{"compound": "trigonal Mg3Zn5O8", "space_group": "P3m1", "system": "neutral vacancy on the Mg sublattice (V_Mg) (site 2 of 3), 48-atom supercell", "method": "PBEsol", "remark": "doubtful: the moment doesn't fit the electron count, so bands are partly filled on this k-mesh", "theoretical widest gap near the Fermi level [eV]": 1.363, "theoretical gap between filled and empty levels [eV]": 0.000}